crystal	symmetry	method	formation energy per atom [eV per atom]
HfZrC2	R-3m, No. 166	GGA-PBEsol	-0.97
TiMo4	I4/m, No. 87	GGA-PBE	-0.12